Simulation summary

Task: estimate the PBEsol result for NiAu (C2/m).
Answer: total magnetic moment per atom 0.20 Bohr magnetons per atom

Task: estimate the PBEsol+D3 result for Sb substituting for Se (site 4 of 4) in SnSSe (Cm) (1 in 8) (remark: doubtful: it includes the strain energy of another functional's geometry).
Answer: substitution energy 1.38 eV

Task: estimate the LAK result for KAg3Se2 (C2/m).
Answer: ΔHf -0.53 eV atom⁻¹

Task: estimate the MACE-MPA-0 (machine-learned potential) result for a neutral Li interstitial in InGa2AlS6 (R3) (30-atom cell, from the pure elements).
Answer: formation energy E_f -1.88 eV

Q: What does PBE give for bcc tantalum?
A: The electronic density of states near the Fermi level (within about 0.4 eV) is 1.320 states/eV per atom.

Q: What does PBEsol give for a neutral Li interstitial in MgZnO2 (R-3m) (under +2.4% of biaxial strain in the (0001) plane ({111} on the underlying cubic axes), 28-atom cell)?
A: The computed widest DOS gap near the Fermi level EF is 2.354 eV and the computed energy gap between occupied and unoccupied states is 0.000 eV.
As measured, Mg0.5Zn0.5O (alloy) has a band gap of 4.5 eV (film).

Task: estimate the r²SCAN+D4 result for a free-standing 2D crystal of antimony triselenide (Pnma) (3 layers).
Answer: computed bandgap 0.95 eV
In the lab, bulk Sb2Se3 (orthorhombic, Pnma) shows a band gap of 1.2 eV.

Task: estimate the optB88-vdW result for cadmium-site nickel (NiCd) (site 2 of 3) in Mg2ZnCd3O6 (Cm) (1 in 6).
Answer: total spin moment per cell 2.042 μB and largest on-site spin moment 1.537 μB

Task: estimate the r2SCAN result for CaMgO4 (P21/c).
Answer: hole eff. mass (directional harmonic avg.) 2.024 m0

Q: What does PBE give for KNa3Se2 (C2/m) (remark: doubtful)?
A: The hole eff. mass (directional harmonic avg.) is 1.591 m0.

Task: estimate the PBEsol result for TiTaSi4 (P21/m).
Answer: electronic density of states near the Fermi level (within about 0.4 eV) 0.413 states/eV per atom

Task: estimate the PBEsol result for neutral interstitial cobalt (Co(i)) in Au5CoSn6 (P-3m1) (36-atom cell).
Answer: greatest distance moved by any host atom 0.142 Å

Q: What does PBEsol give for a neutral vacant nickel site (VNi) in CrB-type nickel monoboride (24-atom cell, B-rich)?
A: The formation energy E_f is 1.34 eV.

Task: estimate the PBE result for corundum-type thallic oxide.
Answer: computed energy gap between occupied and unoccupied states 0.000 eV and computed widest DOS gap near the Fermi level EF 0.230 eV
Experiment gives Tl2O3 (Ia-3) a band gap of 1.4 eV (degenerate n-type).

Q: What does PW91 give for the dhcp aluminum (0001) surface (P63/mmc) (16.4 Å film)?
A: The surface energy per unit area is 0.80 J m⁻².
When Al (Fm-3m) is measured, the mean surface energy is 0.98 J/m² (solid-vapor surface).

Q: What does SevenNet-l3i5 (machine-learned potential) give for Hf2TiCN2 (Imm2) (remark: without LO-TO splitting)?
A: The highest optical phonon frequency at Γ is 601 cm-1.